compound, system, functional, remark, result
O vacancy complexed with 2 H near the Al₂O₃/Ga-terminated GaAs(001) heterointerface, "0.1 Å into the amorphous Al2O3 from interface 1, the upper cation-terminated (001) face of GaAs against Al2O3", hybrid DFT (HSE06), one site in one model; the passivant doesn't stay bonded at the defect, integrated spin density in charge state +4 0.00 μB
Si vacancy (V_Si) near the SiO₂/4H-SiC(11̄00) interface, "0.2 Å into the 4H-SiC from interface 2, at a site bonded to 3 C + 1 O", hybrid DFT (HSE06), one site in one model; a broken-symmetry spin state, "integrated spin density in charge state -1 1 μB; smallest O-C spacing across the vacancy for defect charge -1 3.18 Å; largest Hirshfeld-projected spin on any one atom, an C atom, charge state -1 0.61 μB"
Ga-site Si near the a-HfO₂/a-InGa₃Zn₂O₈ interface, "0.6 Å into the amorphous InGa3Zn2O8 from interface 2, at a site bonded to 4 O", hybrid DFT (HSE06), one site in one model, "integrated spin density in charge state +1 0.00 μB; nearest-neighbour distance of the Si atom (Si–O), q = +1 1.609 Å; Q(Si) from IAO analysis, charge state +1 1.72 e"
interstitial H near the interface of HfO2/SiO2 on Si0.5Ge0.5(001) strained to Si, "0.6 Å into the amorphous SiO2 from interface 1, the upper (001) face of Si0.5Ge0.5 against SiO2, bonded to 1 Ge + 1 Si at charge +1, bonded to 1 Si at charge -1", hybrid DFT (HSE06), one site in one model; its rebonding leaves an atom further out short of a bond, "integrated spin density in charge state -1 0.00 μB; nearest-neighbour distance of the H atom (H–Si), q = -1 1.490 Å; Q(H) from IAO analysis, charge state -1 -0.19 e"
interstitial H near the interface of amorphous HfO2 on monolayer WSe2, "0.3 Å into the monolayer WSe2 from interface 2, bonded to 1 O at charge +1, bonded to 1 Se at charge -1", HSE06+D3(BJ), one site in one model, "integrated spin density in charge state -1 0.00 μB; nearest-neighbour distance of the H atom (H–Se), q = -1 1.578 Å; Q(H) from IAO analysis, charge state -1 -0.09 e"
V_N defect in the interface region of SiO₂ on GaN(11̄00), "6.2 Å into the GaN from interface 1, at a site bonded to 4 Ga", hybrid DFT (HSE06), one site in one model, "integrated spin density in charge state +3 0.00 μB; shortest Ga···Ga separation across the vacancy, charge state +3 3.83 Å"
free-standing ML β-ZrNCl containing one P_N point defect, -, hybrid DFT (HSE06), "such sites, shapes and spins missed their lab check", "net spin polarization N_↑ − N_↓ in the 0 charge state 0.0 μB; nearest-neighbor P–Zr distance in charge state 0 2.41 Å; Bader partial charge on the P atom, cell charge 0 -1.25 e"
Sn on Si's site near the interface of SiO2 on Si0.75Ge0.25(001) strained to Si, "1.1 Å into the amorphous SiO2 from interface 1, at a site bonded to 4 O", hybrid DFT (HSE06), one site in one model, "integrated spin density in charge state -2 0.00 μB; nearest-neighbour distance of the Sn atom (Sn–O), q = -2 2.006 Å; Q(Sn) from IAO analysis, charge state -2 1.05 e"
C on O's site with added F near the interface of amorphous SiO₂ on amorphous InGaZnO₄ (model 2), 3.7 Å into the amorphous InGaZnO4 from interface 1, hybrid DFT (HSE06), one site in one model, integrated spin density in charge state +5 0.00 μB
oxygen vacancy with incorporated hydrogen near the interface between amorphous Al₂O₃ and the amorphous SiO₂ beneath it, 2.1 Å into the amorphous Al2O3 from interface 1, hybrid DFT (HSE06), one site in one model; the passivant doesn't stay bonded at the defect; its depth differs with its charge, "integrated spin density in charge state +2 1 μB; nearest-neighbour distance of the H atom (H–O), q = +2 0.975 Å; Q(H) from IAO analysis, charge state +2 0.40 e; largest Hirshfeld-projected spin on any one atom, an Al atom, charge state +2 0.27 μB"
interstitial O near the interface of amorphous ZrO2 on amorphous Al2O3, "2.7 Å into the amorphous Al2O3 from interface 1, bonded to 1 Al + 1 O at charge +2, bonded to 2 Al + 1 Zr at charge -2", hybrid DFT (HSE06), one site in one model, "integrated spin density in charge state 0 0.00 μB; d_min of the O atom (bond to O, q = 0) 1.433 Å; Q(O) from IAO analysis, charge state 0 -0.45 e"
"single Ir interstitial in amorphous SiOₓ, x = 1.5", "charge 0, mean over cells", DFT (r2SCAN), the glass is a bond-switching model, total spin moment at the transition state (TS) of the hop 1 μB; closest-atom distance from Ir in the transition-state configuration for migration 2.04 Å; glass strain energy at the top of the migration barrier 4.44 eV
near-interfacial V_O (H added) in Si₄O₅N₂/Si(001), 0.6 Å into the Si from interface 2, hybrid DFT (HSE06), one site in one model, "integrated spin density in charge state 0 1 μB; nearest-neighbour distance of the H atom (H–Si), q = 0 1.471 Å; Q(H) from IAO analysis, charge state 0 -0.14 e; largest Hirshfeld-projected spin on any one atom, an Si atom, charge state 0 0.46 μB"
Pt on Si's site with added H near the interface of SiO2 on Si(001), 3.6 Å into the Si from interface 1, hybrid DFT (HSE06), one site in one model, "integrated spin density in charge state 0 1 μB; largest Hirshfeld-projected spin on any one atom, an Pt atom, charge state 0 0.25 μB"
interstitial H near the interface of pseudomorphic Si on Si0.75Ge0.25(001), "4.1 Å into the Si from interface 1, bonded to 2 Si at charge +1, bonded to 1 Si at charge -1", hybrid DFT (HSE06), one site in one model, "integrated spin density in charge state -1 0.00 μB; nearest-neighbour distance of the H atom (H–Si), q = -1 1.702 Å; Q(H) from IAO analysis, charge state -1 -0.24 e"
complex of one nitrogen vacancy and 2 fluorine atoms near the interface of Si₂N₂O on Si(001), 0.2 Å into the Si from interface 1, hybrid DFT (HSE06), one site in one model, "integrated spin density in charge state +2 1 μB; largest Hirshfeld-projected spin on any one atom, an Si atom, charge state +2 0.51 μB"
"graphene (free-standing) with a six-atom, single-ring vacancy, plus one Si atom", where it lands, rev-vdW-DF2 on r2SCAN+rVV10 geometries, the spin state depends on the k-mesh, "total spin moment Ms 0.00 μB; max. antiparallel local moment (PAW sphere, absolute value) 0.52 μB; maximum atomic magnetic moment, absolute value integrated over the PAW sphere 0.52 μB"
an O vacancy near the interface of amorphous HfO2 on amorphous Al2O3, "0.9 Å into the amorphous HfO2 from interface 1, at a site bonded to 1 Al + 2 Hf", hybrid DFT (HSE06), one site in one model, "integrated spin density in charge state +1 1 μB; smallest Al-Hf spacing across the vacancy for defect charge +1 3.45 Å; largest Hirshfeld-projected spin on any one atom, an Al atom, charge state +1 0.29 μB"
"one Si atom on free-standing monolayer h-BN, single B vacancy with 3 rim atoms replaced by O", where it lands, r2SCAN+rVV10, bonds of the sheet break open, total spin moment Ms 0.00 μB
S on Sb's site in free-standing monolayer antimonene (buckled honeycomb), -, hybrid DFT (HSE06), "such sites, shapes and spins missed their lab check", "net spin polarization N_↑ − N_↓ in the -1 charge state 0.0 μB; nearest-neighbor S–Sb distance in charge state -1 2.46 Å; Bader partial charge on the S atom, cell charge -1 -0.82 e"
V_O + 2 F near the a-HfO₂/a-SiO₂ interface, 5.5 Å into the amorphous HfO2 from interface 1, hybrid DFT (HSE06), one site in one model, integrated spin density in charge state 0 0.00 μB
interstitial-type O defect near the boundary of non-crystalline Al₂O₃ on non-crystalline InGaZnO₄, "0.9 Å into the amorphous Al2O3 from interface 2, bonded to 2 O at charge +2, bonded to 3 Al at charge -2", hybrid DFT (HSE06), one site in one model, "integrated spin density in charge state -2 0.00 μB; nearest-neighbour distance of the O atom (O–Al), q = -2 1.817 Å; Q(O) from IAO analysis, charge state -2 -0.90 e"
O vacancy in the vicinity of the a-In₂O₃/a-HfO₂ interface, "5.0 Å into the amorphous In2O3 from interface 1, at a site bonded to 4 In", hybrid DFT (HSE06), one site in one model; the defect moves or rebonds away from this site, "integrated spin density in charge state +2 0.00 μB; shortest In···In separation across the vacancy, charge state +2 3.22 Å"
Al-site Si near the a-Al₂O₃/a-InGaZn₄O₇ interface, "2.0 Å into the amorphous Al2O3 from interface 1, at a site bonded to 4 O", hybrid DFT (HSE06), one site in one model, "integrated spin density in charge state +1 0.00 μB; nearest-neighbour distance of the Si atom (Si–O), q = +1 1.585 Å; Q(Si) from IAO analysis, charge state +1 1.75 e"
As_In defect near the interface between HfO₂ and In-terminated InAs(001), "6.7 Å into the InAs from interface 2, the lower cation-terminated (001) face of InAs against HfO2, at a site bonded to 4 As", hybrid DFT (HSE06), one site in one model, "integrated spin density in charge state +2 0.00 μB; d_min of the As atom (bond to As, q = +2) 2.489 Å; Q(As) from IAO analysis, charge state +2 0.33 e"
O vacancy near the interface of orthorhombic Hf₀.₅Zr₀.₅O₂(100) on amorphous Al₂O₃, "1.0 Å into the amorphous Al2O3 from interface 2, at a site bonded to 2 Al + 1 Zr", hybrid DFT (HSE06), one site in one model, "integrated spin density in charge state +2 0.00 μB; shortest Al···Al separation across the vacancy, charge state +2 3.37 Å"
interstitial H near the interface of SiO2 on relaxed Si0.25Ge0.75(001), "8.6 Å into the Si0.25Ge0.75 from interface 1, bonded to 1 Ge + 1 Si at charge +1, bonded to 1 Si at charge -1", hybrid DFT (HSE06), one site in one model, "integrated spin density in charge state 0 1 μB; nearest-neighbour distance of the H atom (H–Si), q = 0 1.608 Å; Q(H) from IAO analysis, charge state 0 -0.09 e; largest Hirshfeld-projected spin on any one atom, an Ge atom, charge state 0 0.25 μB"
an S vacancy with added 2 H near the interface of amorphous HfO2 on monolayer WS2, 1.5 Å into the monolayer WS2 from interface 1, HSE06+D3(BJ), one site in one model; the passivant doesn't stay bonded at the defect; its depth differs with its charge, integrated spin density in charge state +2 0.00 μB
free-standing monolayer 1H-WS2 with a vacancy of one W and three of its S neighbours (cut from the upper face), in a periodic sheet of 77 atoms, r2SCAN+rVV10, "the defect has reconstructed, with an atom moved to another site", total spin moment Ms 0.00 μB; radius of the widest straight channel through the sheet (to the nuclei) 1.71 Å; largest displacement of an atom as the defect relaxes 2.45 Å
As substituting for Ga near the interface of Al₂O₃ with the cation-terminated In₀.₅Ga₀.₅As(001) surface, "0.6 Å into the In0.5Ga0.5As from interface 1, the upper cation-terminated (001) face of In0.5Ga0.5As against Al2O3, at a site bonded to 2 As + 2 O", hybrid DFT (HSE06), one site in one model, "integrated spin density in charge state +2 0.00 μB; nearest-neighbour distance of the As atom (As–O), q = +2 1.705 Å; Q(As) from IAO analysis, charge state +2 1.19 e"
CH3 on Te's site in free-standing monolayer 2H-MoTe2, -, hybrid DFT (HSE06), "the same atoms are lower as another defect; such sites, shapes and spins missed their lab check", net spin polarization N_↑ − N_↓ in the +1 charge state 0.0 μB; net spin polarization N_↑ − N_↓ in the 0 charge state 1 μB; net spin polarization N_↑ − N_↓ in the -1 charge state 2 μB
a Ga dangling bond (backed by three N) with added NH2 near the interface of HfO2 on GaN(0001), "0.7 Å into the GaN from interface 1, the Ga face, (0001), of GaN against HfO2", hybrid DFT (HSE06), one site in one model; the passivant also bonds to other atoms; its depth differs with its charge, integrated spin density in charge state 0 0.00 μB